Simulation summary

* WSTe in P-3m1, As substituting for Te, under -2.25% of biaxial strain in the (0001) plane (on the ordered crystal's own axes), 1 in 8: DFT-LDA (remark: doubtful: it includes the strain energy of another functional's geometry) substitution energy 0.1 eV